Calculated properties

Crystal, Symmetry, Case, Theory, Remark, Result
SrAl4O7, C2/c, "Si on Al's site, site 8f at 0.17 0.09 0.79, in the growth that favours it most", r2SCAN with HSE06 band edges, further charges may be stable, charge-state +1 formation energy (E_F at the VB maximum) -3.18 eV; charge-state -1 formation energy (E_F at the VB maximum) 7.52 eV
CaZrSi2O7, C2, "Li on Ca's site, in the growth that favours it most", r2SCAN with HSE06 band edges, further charges may be stable, charge-state 0 formation energy (E_F at the VB maximum) 1.88 eV; charge-state -1 formation energy (E_F at the VB maximum) 3.37 eV
ordered Ga0.2Al0.8Sb, Imm2, "V_Sb center, site 2b at 0 0.5 0.75, in the growth that favours it most", r2SCAN+rVV10 with HSE06 band edges, further charges may be stable, charge-state +3 formation energy (E_F at the VB maximum) 2.85 eV; charge-state +2 formation energy (E_F at the VB maximum) 2.96 eV; charge-state +1 formation energy (E_F at the VB maximum) 2.41 eV; charge-state 0 formation energy (E_F at the VB maximum) 3.04 eV; charge-state -1 formation energy (E_F at the VB maximum) 3.62 eV; charge-state -2 formation energy (E_F at the VB maximum) 4.79 eV
BaAl2O(BO3)2, R32, "Be_B center, in the growth that favours it most", r2SCAN with HSE06 band edges, further charges may be stable, charge-state 0 formation energy (E_F at the VB maximum) 2.03 eV; charge-state -1 formation energy (E_F at the VB maximum) 4.22 eV